Computed values

At the DFT-r2SCAN level, Ir1 Rh1 Zr1 in P63/mmc shows a color coordinate L* of 78, a CIELAB red-green coordinate a* of -1, a CIELAB b* (+ yellow, − blue) of -3 and a C* value in CIELAB color space of 4.
According to r²SCAN shifted to the HSE06 gap, B2 Ba1 Ga2 O7 in R32 has a long-wavelength limit of the optical refractive index n_∞ of 1.58, an optical permittivity ε_opt of 2.49, an index of refraction n for 589 nm light of 1.59, an optical anisotropy Δn in the long-wavelength limit of 0.017, a birefringence (λ = 589 nm) of 0.018 and an Abbe number (ν_d) of 59.